Formula; Symmetry; Method; Mass density [g cm⁻³]; Energy above the convex hull of competing phases [meV atom⁻¹]; Energy of cohesion [eV per atom]; D(EF) [per eV per atom]
ZnNiAs; P4/nmm; DFT (r2SCAN); 7.69; 21; 3.24; 0.42